Simulation summary

Compound & Space group & Case & Method & Remark & Result \\
\hline
niobium diboride & P6/mmm, no. 191 & migration of the F interstitial & DFT-r2SCAN & not checked against measurements; the real crystal is probably full of vacancies, unlike this ideal one & 3D migration energy barrier E$_{m}$ without zero-point correction 0.97 eV; activation barrier for 3D migration including zero-point vibrational energy 0.95 eV \\
amorphous In-Ga-Zn oxide (In:Ga:Zn = 1:1:2) & - & O atom (of a hydroxyl; neighbours In at 2.18 Å (which has 6 O), In at 2.19 Å (6 O); H at 0.970 Å; 0.97 Å from the defect) at interstitial H (charge +1; as a hydroxyl; nearest metals In at 2.7 Å, In at 2.8 Å, Zn at 2.9 Å, Zn at 2.9 Å and Ga at 3.1 Å), 1 eV broadening, energy scale calibrated to ZnO's measured peak & r2SCAN with half a core hole & such values missed their lab check; a learned potential made the glass & X-ray absorption onset E$_{onset}$ at the O K edge (0.25 Mb criterion) 533.07 eV; normalized first moment of the O K-edge XAS spectrum over 528–548 eV 539.72 eV; O K-edge XAS peak position (1st of 3 peaks) 534.5 eV; energy position of oxygen K-edge XANES peak 2 of 3 538.2 eV; O K-edge XAS peak energy E$_{peak}$ (3rd of 3) 545.1 eV \\
wurtzite AlN & P63mc & O on N's site next to Zr on Al's site, charge +1, spin 1/2, about Cs symmetry, nucleus: Al with 4 N at 1.86 to 1.90 Å, 3.19 Å from the atom with the most spin, mean of 2 alike & DFT-HSE06 & the isotropic part lacks core polarization & a$_{iso}$(²⁷Al) 15.1 MHz; axial part b of the aluminum-27 hyperfine interaction (A∥ = A$_{iso}$ + 2b) 1.18 MHz \\
In-Ga-Zn oxide (amorphous, 2:1:2 metal atomic ratio) & - & Zn atom (bonded to 4 O; 3.76 Å from the defect) at an O vacancy holding one H (charge +1; as H on metal; the missing O was bonded to 1 In and 3 Zn; nearest metals Zn at 1.9 Å, Zn at 2.3 Å, Zn at 2.5 Å, In at 2.8 Å and Zn at 3.8 Å) & DFT-r2SCAN & such values missed their lab check; a learned potential made the glass; the sign means little, as η is near 1 & ⁶⁷Zn C_Q 21.5 MHz; quadrupolar asymmetry parameter η$_{Q}$ 0.91 \\
zinc-blende indium phosphide & F$\bar{4}$3m, no. 216 & Na substituting for In (NaIn), total magnetic moment 1 μB for q = -1 and 0 μB for q = -2 & DFT-r2SCAN & such values missed their lab check & effective vibrational energy ħΩ of the charge -1 state along the -1/-2 configuration coordinate 9 meV; ΔE$_{rel}$ at q = -2, initial geometry q = -1 0.18 eV; dimensionless Huang–Rhys coupling constant S for the defect relaxing in charge state -2 from its charge -1 geometry 13; effective vibrational energy ħΩ of the charge -2 state along the -1/-2 configuration coordinate 12 meV; spectral width of the emission at T = 0 K (e⁻ capture, initial q = -1) 0.14 eV \\
α-quartz SiO$_{2}$(0001), 9.7 geminal silanols/nm², after OH → F exchange of 9.7 per nm² & - & one impact of a neutral 25 eV Ar atom, perpendicular incidence, target point 0.1 Å from the highest Si, line 0.91 Å from F lying 1.3 Å above the top and 0.10 Å from Si lying at the top, substrate at 0 K & r2SCAN molecular dynamics & one trajectory, not a mean & largest depth attained by Ar along the inward normal from the uppermost host atom (negative above it) -1.29 angstrom; projectile–F distance of closest approach 1.67 angstrom; projectile–O distance of closest approach 2.30 angstrom; projectile–Si distance of closest approach 1.82 angstrom \\
amorphous oxide of In and Zn in the atomic ratio 2:1 & - & In atom (bonded to 5 O; 2.61 Å from the defect) at interstitial H (charge +1; as a hydroxyl; nearest metals Zn at 2.4 Å, In at 2.6 Å, In at 2.8 Å, In at 2.8 Å and In at 3.4 Å) & HSE06 on r2SCAN geometries & such values missed their lab check, which had only other elements; a learned potential made the glass; includes a lasting rearrangement of the glass & quadrupole coupling constant C_Q of ¹¹⁵In 274 MHz \\
In-Ga-Zn oxide (amorphous, 1:3:6 metal atomic ratio) & - & O atom (bonded to 1 In and 2 Zn; 2.91 Å from the defect) at an O vacancy with one H 2.9 Å away (charge -1; as H on metal; the missing O was bonded to 1 Ga and 3 Zn; the metals nearest to the vacant site are Zn at 1.7 Å, Ga at 1.7 Å, Zn at 1.7 Å, Zn at 2.6 Å and Zn at 2.9 Å) & LAK on r2SCAN geometries & such values missed their lab check; a learned potential made the glass; metals trap two of the electrons, and in HSE06 such forms are almost never as stable as charge +1 & nuclear quadrupole coupling constant C_Q of ¹⁷O 4.64 MHz \\